First-principles data

Formula & Space group & Case & Functional & Result \\
\hline
WC-type tantalum nitride & - & - & rev-vdW-DF2 & density of electronic states g(E) within roughly 0.4 eV on either side of the Fermi level 0.062 states/eV per atom \\
NbTaTi2Te2 & P4mm, no. 99 & - & vdW-DF-cx & calculated band-gap energy 0.00 eV \\
OsCr3S4 & P-1, no. 2 & - & r2SCAN & θ_D^el 488.7 K \\
Ga4SiO8(001) & C2/m, no. 12 & 22.6 Å thick & r2SCAN & ionization potential 6.94 eV \\